Simulation summary

crystal & case & theory & remark & Arrhenius Ea of the reaction from the adsorbed state at 250 °C [eV] & log10(ν / s⁻¹) of the reaction out of the adsorbed state at 250 °C & log10 of the forward rate constant from the adsorbed state (s⁻¹) at 250 °C \\
\hline
clean a-HfO2 surface & reaction HfCp(NMe2)3 → Hf(C5H5)(NMe2)2* + NMe2* (HfCp(NMe2)3 = (cyclopentadienyl)tris(dimethylamido)hafnium), 1.19 nm² supercell, gas pressure 10 Pa & transition-state theory on r2SCAN+rVV10 & this method missed its lab check on sticking probabilities; crowded by its periodic images; one patch of a glass that a learned potential made & 0.32 & 13.6 & 10.6 \\